compound, space group, system, method, ΔEf [eV atom⁻¹], measured
Ti5CrSi4, P4/m, treated as non-magnetic, r²SCAN, -0.69, -
Mn3RhC, P-4m2, -, GGA-PBE, -0.04, -
RaTcI6, R-3m, -, r²SCAN+rVV10, -0.85, -
Na2FeO3, Fddd, -, r²SCAN+U, -1.64, -
PbSn(BO3)2, R-3c, -, r²SCAN, -2.15, -
Cs2TiGa2As4, P4_2/mcm, -, r²SCAN+rVV10, -0.70, -
MgWO4, C2, -, GGA-PBE, -2.42, MgWO4 (P2/c): formation enthalpy = -366.3 kcal/mol (298 K)
BaSrTc2O6, P6_3/mmc, -, HSE, -2.22, -
CeNiGe3, Cmmm, -, r²SCAN, -0.60, -
Sc2Ni2In, Cmmm, -, r²SCAN, -0.54, -
CsC2N3, R3, treated as non-magnetic, r²SCAN, -0.21, -
Hf2OsCl2, I4/mmm, no spin, r²SCAN+rVV10, -1.14, -
Sc2RuHg3, P4/mmm, -, r²SCAN, -0.39, -
Zn2CoO4, Imma, -, GGA-PBE, -1.17, -
Li2FeSiO4, P2/c, -, r²SCAN+U, -2.36, -
LiNi2FeO4, Cmmm, -, r²SCAN+U, -1.58, -